DFT results

A C atom (in C5H7O; bonded to 2 C, and to Si of the surface) of reacted acetylacetone (enol) (split into C5H7O (on Si) and OH (on Si)) on clean Si(100)-p(2×2) surface with asymmetric dimers (coverage 0.85 per nm²) was studied in HSE06 ΔSCF on r2SCAN+rVV10 geometries (remark: other products may be lower; less sure, as electrons probably drifted into a level that the hole pulls down), where its core-level C 1s binding energy (from the vacuum level of the adsorbate-free surface, calibrated to one measured line) equals 289.44 eV.
SiH2N(CH3)2* dissociation to SiHN(CH3)2* + H* over the hexagonal MoSi2(10-11) surface with Si termination was studied in RPBE//rev-vdW-DF2 (remark: not checked against measurements; the surface itself rearranges), where its reaction energy (each species adsorbed separately) equals -0.51 eV.